DFT results

With HSE, we obtain for the (010) surface of InAlSe2 (space group Cc) (4.3 Å film) a calculated E_g of 2.26 eV.
Calculations on FeAlGe (space group P4/nmm) with HSE yield a calculated E_g of 0.00 eV.
With HSE, we obtain for In5AlP4Sb2 (space group Cm) a calculated E_g of 0.45 eV.
With N12-SX, we obtain for Nb2MoWO10 (space group P-4m2) a calculated E_g of 0.00 eV.
Calculations on a CsSrBr3(11-20) slab (space group R3c) (4.2 Å film) with SCAN+rVV10 yield a calculated E_g of 4.57 eV.
With HSE, we obtain for a CdSnHg2Se4(0 1 0) slab (space group Pmn21) (15.0 Å film) a calculated E_g of 1.50 eV.
Calculations on an In6P5As(1 0 0) slab (space group C2) (18.8 Å film) with HSE yield a calculated E_g of 1.49 eV.
With HISS, we obtain for a CoAuCu4Sn6(10-10) slab (space group P-3m1) (7.1 Å film) a calculated E_g of 0.00 eV.
Calculations on a RhNiP(10-10) slab (space group P-62m) (20.4 Å film) with HSE03 yield a calculated E_g of 0.00 eV.
With HSEsol, we obtain for a FrNbF6(11-20) slab (space group R-3) (8.1 Å film) a calculated E_g of 7.59 eV.
With HSE, we obtain for a tetragonal NaAlH4(1 0 1) slab (13.5 Å film) a calculated E_g of 5.54 eV.
With HSE, we obtain for a SrGe2(11-20) slab (space group R-3m) (8.2 Å film) (remark: doubtful: the gap is so narrow that the bands may be crossed or inverted) a calculated E_g of 0.09 eV.
With r2SCAN+D4, we obtain for Al5GaSi6P6 (space group Cm) a calculated E_g of 1.37 eV.
With HSEsol, we obtain for a Hf6MoAl(1 0 0) slab (space group I4/mmm) (9.0 Å film) a calculated E_g of 0.00 eV.
Calculations on a SnAu(1 1 0) slab (space group Pm-3m) (9.9 Å film) with PBEsol+SOC yield a calculated E_g of 0.00 eV. Measurements on bulk SnAu (B8_1, P63/mmc) find a band gap of 0 eV (a metal, no gap).
Calculations on a sheet of RhClI2 (space group C2/m) (1 layer) with HSE06+D3 yield a calculated E_g of 2.50 eV.